Computed values

When TlLa11Mo12N36 in C2, no. 5 is calculated with HSEsol, the calculated band gap with spin-orbit coupling is 2.56 eV, the density is 6.01 g/cm³ and the energy above competing phases is 94 meV/atom.
When Ba3BeO4 in R-3c, no. 167 is calculated with DFT (r2SCAN), the shear modulus is 32 GPa and the Young's modulus is 83 GPa.
When ScHfAsS2 in R-3m is calculated with r2SCAN+D4, the calculated least direct gap is 1.05 eV.
We ran hybrid DFT (HSE06) on Sr2SbAs3O12 in P63/mcm, no. 193 and found that its net magnetic moment is 0.00 μB/atom.